Compound; Method; Remark; Result
Tl(0001)–HfGeO4(001) (scheelite structure) interface; r2SCAN+rVV10 with HSE06 band edges; -; electron barrier 1.38 eV
PdSi/GaSb(100) interface; r²SCAN; -; interface energy 0.53 J/m²
crystalline W in contact with a-Al2O3, with 2 interfacial O atoms per nm²; r²SCAN; a learned potential made the glass; "work function of the parted electrode 4.890 eV; unrelaxed work of separation 2.042 J/m²"
I4/mmm MoSi2(110) on Cmc21 Bi2SiO5(100); r2SCAN+rVV10; this method failed a lab check: work of separation; work of separation 1.56 J/m²
Ni(111) on YPO4(100) (zircon structure); r2SCAN+rVV10; this method failed a lab check: a work of adhesion's change between two substrates; "work of separation 0.95 J/m²; work of adhesion (at most twice the metal's surface energy) 0.95 J/m²; contact angle 128 degrees"
Ccce AuSn4(010) on P41212 TeO2(101); r2SCAN+rVV10; this method failed a lab check: work of separation; work of separation 0.40 J/m²
F-43m SiGe(110) covered by Fm-3m BaF2(111); r2SCAN+rVV10; -; "work of separation 0.74 J/m²; shortest distance across 1.69 Å; interface dipole -1.77 eV"
interface between a-Be0.6Hf0.4O1.4 and GaN; r2SCAN with hybrid band edges; "a learned potential made the glass; this method failed a lab check: barrier for electrons"; electron barrier 2.467 eV